formula  symmetry  case  method  remark  result  expt.
Cu2GaAlO4  #164  -  DFT-PBEsol  -  static εr 10.0  -
IrRu3  #221  -  PBE+D3(BJ)  without LO-TO splitting  highest-frequency Γ mode without LO–TO splitting 165 cm⁻¹  -
Cd2SnGeO6  #146  -  DFT-r2SCAN  -  me* 0.19 m_e  -
B3 AlSb  -  -  DFT-PBEsol  -  modulus of rigidity (Hill average) 29.53 GPa; Hill Young's modulus EH 74.99 GPa; C11 81.55 GPa; C12 40.63 GPa; C44 37.76 GPa  shear modulus = 33 GPa (polycrystal, 298 K), Young's modulus = 79.4 GPa (zincblende, isotropic polycrystal average), C11 = 89.39 GPa (sphalerite, 300 K, ultrasonic wave propagation), C12 = 44.27 GPa (single crystal, 300 K), C44 = 41.55 GPa (sphalerite, 300 K, ultrasonic wave propagation)
PtNi3  #47  +1.6% [010] uniaxial strain  DFT-PBE  -  net magnetic moment μ 0.56 μB/atom  unstrained Ni0.75Pt0.25 (alloy): saturation moment per atom = 0.44 μB
ZnHg5S6  Pm  on the lattice of CdHg5S6  DFT-r2SCAN  -  calculated electronic band gap 0.00 eV  -
NiZn  #221  at the lattice parameters of AgZn  DFT-PBE  -  mean density of states in a window of roughly ±0.2 eV centred on EF 0.715 states/eV per atom; mean carrier speed at the Fermi energy 3.920 10⁵ m/s; max. atomic spin moment ms 0.000 Bohr magnetons  -
RbKMnF4  #123  -  PBE+U  -  cell length a 4.275 Å; c lattice constant 13.78 Å  -
ZnSnO3  #12  +2.4% [010] uniaxial strain  DFT-PBEsol  -  V/N 12.3 Å³/atom  -
wurtzite CdO  -  ε_biax = +2% in the (11-20) plane  DFT-PBEsol  -  cell length a 3.668 Å; c lattice constant 5.799 Å; volumetric mass density 6.472 g/cm^3; average distance from each atom to its closest neighbor 2.198 Å; minimum distance from Cd to its nearest neighbors 2.198 Å; longest Cd–neighbour distance in the first coordination sphere 2.218 Å  unstrained CdO (cubic, Fm-3m): density = 8150 kg/m³, or 8.15 g/cm³ (298 K)
Ti5NbN6  #164  +2.25% [1-100] uniaxial strain, lateral dimensions fixed  DFT-r2SCAN  -  average distance from each atom to its closest neighbor 2.133 Å; minimum distance from Ti to its nearest neighbors 2.115 Å; longest Ti–neighbour distance in the first coordination sphere 2.164 Å  -
Hf3S4Se2  -  sheet, -0.75% biaxial strain in its plane  DFT-PBEsol  doubtful  me* 0.38 m_e  -
ZrNbN2  #123  +2% [001] uniaxial strain  DFT (LDA)  -  mean density of states in a window of roughly ±0.2 eV centred on EF 0.433 states/eV per atom  -
cubic perovskite AgTaO3  -  -  DFT-PBEsol  -  heat of formation -2.02 eV per atom  -
TiZr2TaSi4  #25  -  DFT-PBE  -  V/N 16.9 Å³/atom  -
MgSnO2  #99  P = 2 GPa  DFT (LDA)  -  direction-averaged hole mass mh (harmonic mean) 0.843 m_e  -
AuO2  #63  +0.8% [100] uniaxial strain  PBE+D3(BJ)  -  mean density of states in a window of roughly ±0.2 eV centred on EF 0.771 states/eV per atom; energy relative to the unstrained structure 0.889 meV/atom; applied uniaxial stress (σ > 0 for tension) 2.501 GPa  -
Be3NF3  #221  -  DFT-PBEsol  -  V/N 6.9 Å³/atom  -
Sb2S3  #166  ε_biax = +2.4% in the (0001) plane  PBE+D3(BJ)  -  lattice strain Δd/d0 of the (0001) planes -2.523 %  -
Ni5Ge3  #15  P = 10 GPa  PET-OMAD-S (machine-learned potential)  -  V/N 11.4 Å³/atom  -
Li4TeSeO8  #38  ε_biax = -3% in the (001) plane  DFT-PBEsol  -  me* 0.67 m_e  -
trigonal kalsilite (KAlSiO4)  -  ε_biax = -2% in the (0001) plane  HSE06@PBE  -  calculated direct gap Eg,dir 6.471 eV  -
Sc2InGaO6  #146  +2.4% [11-20] uniaxial strain, lateral dimensions fixed  DFT-PBEsol  -  me* 0.37 m_e  -
ZrTi3N4  #65  +3% [100] uniaxial strain  CHGNet 0.3.0 (machine-learned potential)  -  energy relative to the unstrained structure 4.622 meV/atom; applied uniaxial stress (σ > 0 for tension) 4.942 GPa  -